| compound | space group | case | method | remark | result |
|---|---|---|---|---|---|
| a-InGaZnO$_4$ (cooling rate 3 K/ps) | - | O atom (bonded to 1 In, 1 Ga and 1 Zn; 3.67 Å from the defect) at an O vacancy (charge +2; the missing O was bonded to 2 In, 1 Ga and 1 Zn; nearest metals In at 2.0 Å, Zn at 2.1 Å, Ga at 2.3 Å, In at 2.8 Å and In at 2.8 Å) | LAK on r²SCAN geometries | such values missed their lab check; a learned potential made the glass; includes a lasting rearrangement of the glass | C_Q(¹⁷O) 3.53 MHz |
| manganese–rhenium neutral-atom pair in isolation | - | lowest-energy electronic solution found, vs. two non-interacting atoms | scalar-relativistic MP2 | not checked against measurements; lacks spin-orbit coupling, which matters here; far from CCSD(T), as second order isn't enough | E$_{int}$ at R = 1.2 Å 39.99 eV; E$_{int}$ at R = 1.3 Å 20.81 eV; E$_{int}$ at R = 1.4 Å 7.569 eV; E$_{int}$ at R = 1.5 Å 0.474 eV; E$_{int}$ at R = 1.8 Å 4.334 eV |
| bare TiN(100) slab | - | reaction Hf(NMe2)4 → C8H23HfN4* + H* (by C-H scission, with the H going to the surface's N; Hf(NMe2)4 = tetrakis(dimethylamido)hafnium), surface cell area 1.16 nm² | r²SCAN+rVV10 | crowded by its periodic images | H–N separation at the saddle point for the bond that forms 1.18 angstrom; C–H separation at the saddle point for the bond that breaks 1.47 angstrom; lower limit of the transition-state imaginary frequency 731 cm⁻¹ |
| amorphous mixed oxide of indium, gallium and zinc in the atomic proportions 1:1:4 | - | O atom (bonded to 1 Ga and 2 Zn; to 1 In, 1 Ga and 2 Zn without the defect; 2.83 Å from the defect) at an O vacancy holding one H (charge -1; as H on metal; the missing O was bonded to 1 In and 2 Zn; nearest metals Zn at 1.9 Å, Zn at 1.9 Å, In at 2.5 Å, Zn at 3.0 Å and Ga at 3.1 Å) | r²SCAN | such values missed their lab check; a learned potential made the glass; metals trap two of the electrons, and in HSE06 such forms are almost never as stable as charge +1; includes a lasting rearrangement of the glass | C_Q(¹⁷O) 4.04 MHz; electric-field-gradient (EFG) asymmetry η 0.89 |
| reaction MoCp(CO)2(NO)(g) + 14/5 CH3OH(g) → Mo(s) + 3/5 CpH(g) + 29/5 HCHO(g) + HCN(g) | - | - | r²SCAN+rVV10//rev-vdW-DF2 | this method missed its lab check, putting depositions too far uphill | ΔE$_{elec}$ of reaction 5.76 eV; reaction free energy ΔG(T = 200 °C, p$_i$ = 1 bar for each gas) 2.62 eV; reaction free energy ΔG(T = 300 °C, p$_i$ = 1 bar for each gas) 2.08 eV; reaction free energy ΔG(T = 400 °C, p$_i$ = 1 bar for each gas) 1.54 eV |
| clean copper (111) surface | - | reaction SiMe3(NEt2) → SiMe3* + NEt2* (SiMe3(NEt2) = (diethylamino)trimethylsilane), surface cell area 0.88 nm² | r²SCAN+rVV10 | crowded by its periodic images | Si–N separation at the saddle point for the bond that breaks 2.35 angstrom; lower limit of the transition-state imaginary frequency 138 cm⁻¹ |
| gas-phase reaction Sb(NMe2)3 → Sb(NMe2)2 + NMe2 | - | - | ωB97M-V//PBE0-D3(BJ) | not checked against measurements | BDE at 298 K 230.6 kJ/mol; Δ$_r$G (298 K, 1 bar) 169 kJ/mol; Δ$_r$G (500 K, 1 bar) 128 kJ/mol; Δ$_r$G (700 K, 1 bar) 88 kJ/mol |
| LuIr$_3$B$_2$ (lutetium iridium boride) | P6/mmm, #191 | - | TASK | not checked against measurements; the lattice has imaginary phonons at 295 K in one or more functionals | A$_{FS}$ (sum of spin-up and spin-down) 20.2 Å⁻²; v$_F$ (Fermi-surface average) 6.67 ×10⁵ m/s; electronic density of states at the Fermi energy, N(E$_F$) 0.278 states/(eV atom) |
| 4H-silicon carbide | - | N-P pair (N$_{\mathrm{C}}$–P$_{\mathrm{C}}$), 4H phase, 0 charge state, occupying two C sites, one coordinated by 4 Si at 1.89 Å and the other by 4 Si at 1.88–1.90 Å | r²SCAN | such values missed their lab check | initial-state C 1s core-level shift ΔE$_B$ with respect to the perfect crystal for the atom at 5.6 Å from the defect centre -0.21 eV |
| dissociative electron capture by gaseous InCl$_2$(AsH$_3$) to form the InCl$_2$⁻ anion and neutral AsH$_3$ | - | - | CCSD(T)//ωB97X-D3(BJ) | not checked against measurements | 0 K thermochemical threshold energy -3.02 eV |
| amorphous In-Ga-Zn oxide (In:Ga:Zn = 4:2:3) | - | Ga atom (bonded to 4 O at 1.84 to 1.96 Å), defect-free, quenched sample 5 | r²SCAN | such values missed their lab check; a learned potential made the glass | C_Q (e²qQ/h) of ⁷¹Ga 14.4 MHz; electric-field-gradient (EFG) asymmetry η 0.21 |
| gas-phase WOS$_2$ fragmenting into WOS and atomic sulfur | - | - | B2GP-PLYP-D3(BJ)//ωB97X-D3(BJ) | not checked against measurements; a ground state's spin is unsure | bond dissociation energy at 0 K 4.93 eV |
| Si atom occupying an W site in amorphous W$_{36}$Si$_{14}$N$_{50}$ | - | mean value over the sites sampled | RPBE on r²SCAN geometries | not checked against measurements; a learned potential made the glass; some hops don't start from their lowest state; some hops end in hardly any well; the glass settled further at some sites; some hops differ from the host atom's; sites were chosen for an easy hop of the host's atom | ΔE$_a$ vs W self-diffusion, vacancy hop (barrier difference − binding) -0.97 eV |
| gaseous FeCpH⁺ | - | quartet, rearranged, cation of: (cyclopentadienyl)hydridoiron | ωB97X-D3(BJ) | - | zero point energy (ZPE) 2.570 eV |
| monoclinic (P21/c) Hf0.5Zr0.5O2 with Al on 6.25% of the cation sites and Ta on 6.25% of the cation sites | - | clamped to the polar phase's (001) plane at +2% biaxial strain, in its own lowest orientation, one quasi-random Hf14Zr14Al2Ta2O64 cell | r²SCAN+rVV10 | - | average effective coordination number of Al 5.3; mean interatomic distance from Al to its bonded neighbors 1.943 angstrom; average effective coordination number of Hf 6.6; mean interatomic distance from Hf to its bonded neighbors 2.123 angstrom; average effective coordination number of Zr 6.5; mean interatomic distance from Zr to its bonded neighbors 2.127 angstrom |
| Si(110) surface with each topmost Si atom capped by one hydrogen atom | - | reaction Si-H* + SiH3Cl → Si-SiH2Cl* + H2, surface cell area 1.25 nm² | r²SCAN+rVV10 | not checked against measurements | reaction energy with the products still adsorbed, referenced to the separated reactants -0.17 eV; reaction energy between isolated reactants and isolated products -0.14 eV; byproduct desorption energy, E$_{des}$ 0.03 eV |
| the first intermediate in the aqueous cleavage of the Si-Ge bond of SiH(GeH3)F-GeH3 (a cluster model of SiGe) by OH⁻ | - | 3 further explicit waters, etchant at 1 mol/L, associative path; at this point: adduct | B3LYP-D4/C-PCM | - | distance between the central Si and the leaving Ge 2.525 angstrom; new Si–O bond length 1.710 angstrom; new bond–leaving group bond angle 88 deg |
| one F atom replacing one O atom in amorphous Ga-Zn oxide (Ga:Zn atomic ratio 1:5) | - | O site, d(O–Zn) = 1.82, 2.05, 2.12, 2.18 Å in the pristine structure | HISS | a learned potential made the glass; not checked against measurements; one site in one model | O-vacancy filling reaction energy vs. ½F$_2$ (q$_{empty}$ = 0, q$_{filled}$ = +1, E$_F$ at CBM, favorable below zero) -3.97 eV; O-vacancy filling reaction energy vs. ½F$_2$ (q$_{empty}$ = +2, q$_{filled}$ = +1, E$_F$ at CBM, favorable below zero) -4.99 eV |
| Ni(PF$_3$)$_3$(a) → Ni(PF$_3$)$_2$(a) + PF$_3$(a) at the Si-terminated NiSi$_2$(111) surface | - | - | rev-vdW-DF2 | this method puts whole depositions too far uphill | reaction energy for separately adsorbed reactants and products -0.01 eV |
| the reaction SiHN(CH3)2* → SiN(CH3)2* + H* on Ni-terminated δ-Ni2Si(100) (axes b < a < c) | - | - | rev-vdW-DF2 | this method missed its lab check | forward barrier E$_a$,fwd, referenced to the adsorbed reactant 0.27 eV |
| monoclinic hafnia | - | Ta-N pair (Ta$_{\mathrm{Hf}}$–N$_{\mathrm{i}}$), charge 0, at a 3-fold site of O, C1 symmetry, local vibrational mode: the only one, mainly a stretch of O-N | r²SCAN | - | KE(defect N)/KE(mode) 0.57; mode kinetic energy fraction on O at 1.49 Å from the defect's N 0.38 |
| the gas-phase reaction WCl4(OH)2 → WCl4(OH) + OH | - | - | PBE0-D3(BJ) | not checked against measurements | BDE at 298 K 283.8 kJ/mol; reaction entropy ΔS$_r$ (298 K, 1 bar) 172 J/(mol K) |
| germanium | - | B-H pair (B$_{\mathrm{Ge}}$–H$_{\mathrm{i}}$), at the measured lattice, charge 0, C3v symmetry, local vibrational mode: the highest of 4, mainly a stretch of B-H | GGA-PBEsol | rough, as the stretch pulls hard on its neighbours | harmonic vibrational frequency (64-site supercell, single k-point) 1903 cm⁻¹ |
| the reaction Al(CH3CH(CH2)CH3)2* + RuCl2(CO)3* → Al(CH3CH(CH2)CH3)2Cl* + RuCl(CO)3* on Al-terminated RuAl(100) | - | - | harmonic transition-state theory on rev-vdW-DF2 | this method missed its lab check on barriers | base-10 logarithm of the per-site forward rate constant in s⁻¹ at 200 °C and unit coverages 6.8; base-10 logarithm of the per-site forward rate constant in s⁻¹ at 300 °C and unit coverages 7.9; base-10 logarithm of the per-site forward rate constant in s⁻¹ at 400 °C and unit coverages 8.6; log10 of the reverse rate constant in s⁻¹ at 300 °C, per site at unit coverages -1.9 |
| clean (110) surface of NiAl | - | Al atom (bonded to 3 Cl, and to Ni of the surface) of intact adsorbed AlCl3, adsorbed at an areal density of 1.08/nm² | RPBE ΔSCF on r²SCAN+rVV10 geometries | not checked against measurements | Al 2p3/2 chemical shift from aluminum bonded to 3 Cl in the free AlCl$_3$ molecule, vacuum-referenced by adding the adsorbate-free surface's work function -3.89 eV |
| amorphous mixed oxide of indium, gallium and zinc in the atomic proportions 1:4:1 | - | O atom (bonded to 3 Ga; 3.88 Å from the defect) at an O vacancy (charge +2; the missing O was bonded to 1 In and 2 Ga; nearest metals Ga at 2.4 Å, In at 2.5 Å, Ga at 2.9 Å, Ga at 2.9 Å and Ga at 3.3 Å) | r²SCAN | not checked against measurements; a learned potential made the glass; without the cell's charged background, about 0.2 eV higher per unit of positive charge; with the core hole its sign may differ | ΔE$_B$(O 1s, initial state) with respect to the pristine-film O average -0.06 eV; change in the atom's initial-state O 1s binding energy on introducing the defect 0.29 eV |
| cadmium sulphide | P6$_3$mc, #186 | Al_Cd at the (0001) I2 stacking fault, charge state +1 | HSE06 on r²SCAN geometries | not checked against measurements | dopant segregation energy at the site closest to the fault plane, taken from the side of the polar fault with the lower dopant energy, negative values meaning segregation is favored 0.041 eV; dopant segregation energy at the most favorable site near the fault, taken from the side of the polar fault with the lower dopant energy, negative values meaning segregation is favored 0.001 eV |
| scandium–silver neutral-atom pair in isolation | - | spin treatment: unrestricted, state: lowest found | scalar-relativistic r²SCAN | - | net unpaired electron count at an internuclear distance of 2.2 Å 2; net unpaired electron count at an internuclear distance of 2.4 Å 2 |
| Ge-Ge bond cleavage by F⁻ in the germanium cluster model GeH$_2$(OH)-GeH$_3$ in water | - | 3 additional explicit H₂O, etchant at 1 mol L⁻¹, associative reaction path | PBE0-D3(BJ)/SMD//B3LYP-D4 | this method missed its lab check; ωB97M-V's barriers for Ge and SiGe are far above those from measured etch rates | effective activation Gibbs energy at 25 °C (maximum rise above the lowest preceding minimum, reactants included) 127.7 kJ/mol; common logarithm of the transition-state theory (TST) rate per bond per second in 1 molar etchant at 25 °C -9.6 |
| amorphous GaZnO_x (Ga/Zn = 2/1) | - | Zn atom (neighbours O at 1.86, 1.86 and 1.92 Å; H at 1.68 Å; nearest metal Zn at 3.08 Å; 1.68 Å from the defect) at interstitial H (charge 0; as H on metal; nearest metals Zn at 1.7 Å, Zn at 2.8 Å, Ga at 3.2 Å, Ga at 3.3 Å and Ga at 3.4 Å) | HSE06 on r²SCAN geometries | a learned potential made the glass; the isotropic part lacks core polarization; this form is never the stable one in HSE06 | isotropic part of the ⁶⁷Zn hyperfine interaction -75.0 MHz; smallest-magnitude principal value of the ⁶⁷Zn hyperfine tensor -43.0 MHz; intermediate-magnitude principal value of the ⁶⁷Zn hyperfine tensor -85.0 MHz; largest-magnitude principal value of the ⁶⁷Zn hyperfine tensor -98.0 MHz |
| extra Sb atom in fluorosilicate glass (SiOF) with 7% F | - | q = +3, ensemble mean over amorphous models, lowest-energy site in each | r²SCAN | the glass is a bond-switching model | Bader effective charge of Sb, positive for electron loss 2.14 e; total spin moment of the cell 0 Bohr magnetons |
| Al$_3$Sc (L12, Cu3Au structure type), Σ5 (310)[001] symmetric tilt GB, Ti on Al site | - | 1.06 nm² per solute atom | RPBE | not checked against measurements | solute-induced change in the work of separation per solute atom in the Rice-Wang model, lowest-energy site on either fracture surface (negative = embrittling) 0.76 eV |